1. rock-salt gallium nitride, -4.5% biaxial strain parallel to (001): GFN1-xTB (tight binding) strain energy 37.29 meV per atom, avg. in-plane stress (+ = tension) -13.24 GPa
2. iron [#225], +0.8% biaxial strain parallel to (001): PET-OMAD-S (machine-learned potential) strain energy 1.878 meV per atom, avg. in-plane stress (+ = tension) 3.828 GPa
3. Se2Sn3Te [#164], -1.5% biaxial strain parallel to (0001): SevenNet-0 (machine-learned potential) strain energy 1.755 meV per atom, avg. in-plane stress (+ = tension) -0.656 GPa
4. CaB6 [Pm-3m], +2.4% biaxial strain in the (110) plane: r2SCAN+rVV10 strain energy 10.53 meV per atom, avg. in-plane stress (+ = tension) 6.717 GPa
5. Al2GaInO6 [#8], (001) biaxial strain, ε∥ = +1%, ε⊥ = 0: PET-MAD-S 1.6 (machine-learned potential) strain energy 1.736 meV per atom, avg. in-plane stress (+ = tension) 2.648 GPa
6. LaYAl2O6 [I-42m], -3% biaxial strain in the (001) plane: PBE strain energy 21.50 meV per atom, avg. in-plane stress (+ = tension) -11.04 GPa
7. CdF6Li2Zn [#146], -1.5% biaxial strain parallel to (11-20): PBEsol strain energy 1.635 meV per atom, avg. in-plane stress (+ = tension) -1.528 GPa
8. La2Pd3Pt3 [#115], -1% biaxial strain parallel to (100): LDA strain energy 2.135 meV per atom, avg. in-plane stress (+ = tension) -1.993 GPa
9. wurtzite silicon carbide, +0.75% biaxial strain parallel to (0001): rSCAN strain energy 2.236 meV per atom, avg. in-plane stress (+ = tension) 4.608 GPa
10. As2Ga3Sb [#44], (100) biaxial strain, ε∥ = -3%, ε⊥ = 0: MACE-MPA-0+D3(BJ) (machine-learned potential) strain energy 22.83 meV per atom, avg. in-plane stress (+ = tension) -5.343 GPa
11. CoCu [#187], -0.8% biaxial strain parallel to (11-20): SevenNet-l3i5 (machine-learned potential) strain energy 1.439 meV per atom, avg. in-plane stress (+ = tension) -2.498 GPa
12. lithium metaarsenate [#167], +1% biaxial strain parallel to (0001): SevenNet-0 (machine-learned potential) strain energy 1.086 meV per atom, avg. in-plane stress (+ = tension) 1.420 GPa
13. Cd2SSe [#123], (001) biaxial strain, ε∥ = +2%, ε⊥ = 0: PET-MAD-S 1.6 (machine-learned potential) strain energy 8.397 meV per atom, avg. in-plane stress (+ = tension) 2.931 GPa
14. ferroelectric orthorhombic zirconia, -2.4% strain applied along the [100] axis: rigid-ion Morse (force field) strain energy 8.812 meV per atom, uniaxial stress σ (positive in tension) -10.40 GPa
15. CHfN2Nb2 [#156], +1% biaxial strain parallel to (11-20): PET-OMat-S (machine-learned potential) strain energy 3.419 meV per atom, avg. in-plane stress (+ = tension) 4.661 GPa
16. niobium diselenide, 2D sheet, biaxial strain ε∥ = -1.2%: SevenNet-0 (machine-learned potential) strain energy 3.158 meV per atom, mean in-plane 2D stress (positive = tensile) -1.198 N/m
17. AlGaNP [#156], -1% biaxial strain parallel to (0001): LDA strain energy 2.364 meV per atom, avg. in-plane stress (+ = tension) -2.557 GPa
18. YSc2InN4 [P2/m], +1.2% biaxial strain in the (001) plane: PET-OMAD-S (machine-learned potential) strain energy 4.080 meV per atom, avg. in-plane stress (+ = tension) 4.433 GPa
19. wurtzite aluminum nitride, +1.2% biaxial strain parallel to (0001): rev-vdW-DF2 strain energy 4.151 meV per atom, avg. in-plane stress (+ = tension) 5.132 GPa
20. rutile GeO2 [P42/mnm], -1.2% biaxial strain in the (001) plane: rigid-ion Morse (force field) strain energy 4.422 meV per atom, avg. in-plane stress (+ = tension) -6.435 GPa
21. Mo2Si6W [#21], -1% biaxial strain parallel to (010): PBEsol strain energy 4.563 meV per atom, avg. in-plane stress (+ = tension) -5.464 GPa
22. molybdenum disulfide, 2D sheet, biaxial strain ε∥ = +2.4%: PBE strain energy 16.41 meV per atom, mean in-plane 2D stress (positive = tensile) 3.593 N/m
23. Li2SrNb2O7 [I4/mmm], +2% biaxial strain in the (001) plane: PET-OMat-S (machine-learned potential) strain energy 8.934 meV per atom, avg. in-plane stress (+ = tension) 5.708 GPa
24. Al2GaInP4 [#156], -1.5% biaxial strain parallel to (0001): GFN1-xTB (tight binding) strain energy 4.774 meV per atom, avg. in-plane stress (+ = tension) -2.281 GPa